Simulation summary

We ran r²SCAN on ZrTi6C2N5 (Cm) (-2% uniaxial strain along [010]) and found that its cell parameter a is 9.725 Å, its unit-cell parameter b is 4.229 Å, its unit cell dimension c is 6.893 Å, its mass density is 5.593 g/cm^3, its mean nearest-neighbor separation is 2.102 Å and its shortest bond length from Ti to its first coordination sphere is 2.072 Å.
We ran r²SCAN on NbGeO4 (Cmmm) and found that its cell parameter a is 6.546 Å, its unit-cell parameter b is 6.655 Å, its unit cell dimension c is 2.907 Å, its mass density is 6.019 g/cm^3 and its mean nearest-neighbor separation is 1.913 Å.